Calculated properties

B3LYP-D4/C-PCM predicts that the second intermediate in the aqueous cleavage of the Si-P bond of Si(OH)3-PH2 (a cluster model of phosphorus-doped silicon) by OH⁻ (3 further explicit waters, etchant at 1 mol/L, associative path; at this point: with the bond broken and a new group on the center) has a Si–P distance to the leaving group of 4.010 Å.

B3LYP-D4/C-PCM gives the second transition state in the aqueous cleavage of the Si-P bond of SiH2(OH)-PH2 (a cluster model of phosphorus-doped silicon) by HF with H3O⁺ (3 further explicit waters, etchant at 1 mol/L, its parts already together, associative path; at this point: H transfer) a Si–P distance to the leaving group of 2.296 Å and an imaginary frequency (absolute value) of 1061 cm^-1.

B3LYP-D4/C-PCM predicts that the first intermediate in the aqueous cleavage of the Si-P bond of SiF3-PH2 (a cluster model of phosphorus-doped silicon) by HF (3 further explicit waters, etchant at 1 mol/L, associative path; at this point: adduct) has a Si–P distance to the leaving group of 2.259 Å.